Calculated properties

According to PBEsol, tetragonal Ti3Pd5 [P4/mmm, No. 123] (under biaxial strain of +1.6% in the (110) plane) has a density of states within about 0.2 eV of the Fermi level of 0.709 states/eV per atom, an energy relative to the unstrained cell of 7.793 meV/atom and a mean in-plane stress, positive in tension of 4.916 GPa.
According to LDA, trigonal Pd2In3 [P-3m1, No. 164] has a density of states within about 0.2 eV of the Fermi level of 0.309 states/eV per atom.
At the r2SCAN level, YCuIn3 [I4mm] shows a density of states within about 0.2 eV of the Fermi level of 0.209 states/eV per atom, a Drude plasma energy (mean over directions) of 4.049 eV, a Drude plasma energy (in the basal plane) of 4.609 eV, a Drude plasma energy (along c) of 2.590 eV, a resistivity times mean free path, ρλ (mean over directions) of 27.85 10⁻¹⁶ Ω m² and a resistivity times mean free path, ρλ (in the basal plane) of 22.23 10⁻¹⁶ Ω m².
At the r2SCAN level, orthorhombic Si2GeSn [Pmm2, No. 25] shows a density of states within about 0.2 eV of the Fermi level of 0.062 states/eV per atom.
At the rev-vdW-DF2 level, Nb2AuC [R3m] shows a density of states within about 0.2 eV of the Fermi level of 0.702 states/eV per atom and a mean Fermi velocity of 3.732 10⁵ m/s.
According to WC, tetragonal Zr2Zn [I4/mmm, No. 139] has a density of states within about 0.2 eV of the Fermi level of 1.090 states/eV per atom and a mean Fermi velocity of 3.283 10⁵ m/s.
At the HSE12s level, trigonal SrCr2Sb2 [P-3m1, No. 164] shows a density of states within about 0.2 eV of the Fermi level of 0.246 states/eV per atom, a spin polarisation near the Fermi level of 100 %, a shear modulus (Hill average) of 20.23 GPa, a Young's modulus (Hill average) of 52.73 GPa, an elastic constant C11 of 73.66 GPa and an elastic constant C12 of 34.87 GPa.
At the AM05 level, tetragonal Ti2SiSb3 [P-4m2, No. 115] shows a density of states within about 0.2 eV of the Fermi level of 0.389 states/eV per atom.
At the LDA level, tetragonal Sr2Ir2AlSi [P4mm, No. 99] (under biaxial strain of -3% in the (001) plane) shows a density of states within about 0.2 eV of the Fermi level of 0.609 states/eV per atom, an energy relative to the unstrained cell of 25.08 meV/atom and a mean in-plane stress, positive in tension of -5.804 GPa.
At the HISS level, tetragonal V5RhSi2 [P-4m2, No. 115] shows a density of states within about 0.2 eV of the Fermi level of 0.483 states/eV per atom.
At the HSE06 level, tetragonal Mn2CdGe [I4mm, No. 107] (remark: doubtful: the cells may be in different spin or electronic states, so their differences needn't come from the stated change) shows a density of states within about 0.2 eV of the Fermi level of 0.221 states/eV per atom and a mean Fermi velocity of 3.096 10⁵ m/s.
According to AM05, trigonal La2AgIn3 [P3m1, No. 156] has a density of states within about 0.2 eV of the Fermi level of 0.334 states/eV per atom.
At the r2SCAN level, TiPd2 [Immm] shows a density of states within about 0.2 eV of the Fermi level of 0.484 states/eV per atom, a mean Fermi velocity of 4.115 10⁵ m/s, a Drude plasma energy (mean over directions) of 4.381 eV and a resistivity times mean free path, ρλ (mean over directions) of 13.69 10⁻¹⁶ Ω m².
At the rev-vdW-DF2 level, monoclinic Zr3TiP2S4 [Pm, No. 6] shows a density of states within about 0.2 eV of the Fermi level of 0.445 states/eV per atom.
According to r2SCAN, Co4Ti3Al [Im-3m] has a density of states within about 0.2 eV of the Fermi level of 0.454 states/eV per atom, a spin polarisation near the Fermi level of 82.17 % and a largest spin moment on one atom of 1.172 μB.
At the AM05 level, trigonal Ti3AlC2N2 [P3m1, No. 156] shows a density of states within about 0.2 eV of the Fermi level of 0.310 states/eV per atom.
According to PBEsol+SOC, tetragonal TaMnIr2 [I-4m2, No. 119] (remark: not the ground state) has a density of states within about 0.2 eV of the Fermi level of 0.832 states/eV per atom, a largest spin moment on one atom of 2.637 μB and a largest orbital moment on one atom, in size of 0.109 μB.
According to r2SCAN, orthorhombic TaSiP2 [Amm2, No. 38] has a density of states within about 0.2 eV of the Fermi level of 0.375 states/eV per atom and a mean Fermi velocity of 4.609 10⁵ m/s.
According to LDA, Zr3NiCu2Al3 [P-62m] has a density of states within about 0.2 eV of the Fermi level of 0.522 states/eV per atom.
At the HSEsol level, tetragonal PtPd2Li [P4/mmm, No. 123] shows a density of states within about 0.2 eV of the Fermi level of 0.607 states/eV per atom, a mean Fermi velocity of 4.625 10⁵ m/s, a shear modulus (Hill average) of 57.51 GPa, a Young's modulus (Hill average) of 154.5 GPa, an elastic constant C11 of 212.2 GPa and an elastic constant C12 of 113.8 GPa.
According to HSE06, tetragonal CaIrN [P42/mmc, No. 131] (remark: doubtful: it relaxed to a cell whose proportions differ from the given one's by over 8%) has a density of states within about 0.2 eV of the Fermi level of 0.229 states/eV per atom, a shear modulus (Hill average) of 63.24 GPa, a Young's modulus (Hill average) of 162.7 GPa, an elastic constant C11 of 477.7 GPa, an elastic constant C12 of 56.97 GPa and an elastic constant C13 of 51.31 GPa.
According to PBEsol, tetragonal InGaSbAs [P4/nmm, No. 129] (remark: doubtful) has a density of states within about 0.2 eV of the Fermi level of 0.356 states/eV per atom.
At the r2SCAN level, rhombohedral ScAu2Ga4 [R-3m, No. 166] shows a density of states within about 0.2 eV of the Fermi level of 0.270 states/eV per atom.
At the AM05 level, tetragonal TiNb2Mn3 [P4/mmm, No. 123] ([100] axis strained uniaxially by -1%) shows a density of states within about 0.2 eV of the Fermi level of 0.704 states/eV per atom, a spin polarisation near the Fermi level of -17.59 % and a largest spin moment on one atom of 0.229 μB.
At the PBEsol level, Ni2AgAl3 [Cmmm] shows a density of states within about 0.2 eV of the Fermi level of 0.305 states/eV per atom, a shear modulus (Hill average) of 56.56 GPa, a Young's modulus (Hill average) of 150.9 GPa, a Poisson's ratio (Hill average) of 0.334, a longitudinal speed of sound in a polycrystal of 5.913 km/s and a transverse speed of sound in a polycrystal of 2.953 km/s.
According to BEEF-vdW, tetragonal LaPt5P [P4/mmm, No. 123] has a density of states within about 0.2 eV of the Fermi level of 0.398 states/eV per atom.
At the r2SCAN level, trigonal Lu2AuCuGe2 [P3m1, No. 156] shows a density of states within about 0.2 eV of the Fermi level of 0.141 states/eV per atom, a Drude plasma energy (mean over directions) of 1.634 eV, a Drude plasma energy (in the basal plane) of 1.847 eV, a resistivity times mean free path, ρλ (mean over directions) of 94.98 10⁻¹⁶ Ω m² and a resistivity times mean free path, ρλ (in the basal plane) of 76.41 10⁻¹⁶ Ω m².
At the HSE06 level, tetragonal Mg2NbPd3 [P4/mmm, No. 123] (+2% biaxial strain parallel to (100), zero out-of-plane strain) shows a density of states within about 0.2 eV of the Fermi level of 0.370 states/eV per atom and a mean in-plane stress, positive in tension of 5.043 GPa.
At the LDA level, hexagonal vanadium monosulfide (VS) [P-6m2, No. 187] (constrained to the TiS lattice) shows a density of states within about 0.2 eV of the Fermi level of 0.846 states/eV per atom and a mean Fermi velocity of 3.185 10⁵ m/s.
At the HSE06 level, orthorhombic MgZr3Pt2CuAl2 [Amm2, No. 38] shows a density of states within about 0.2 eV of the Fermi level of 0.258 states/eV per atom.
At the LDA level, trigonal TaWS2Te2 [P3m1, No. 156] shows a density of states within about 0.2 eV of the Fermi level of 0.567 states/eV per atom.
At the HSE06 level, tetragonal LaPt2Mg2 [P4/mmm, No. 123] shows a density of states within about 0.2 eV of the Fermi level of 0.424 states/eV per atom.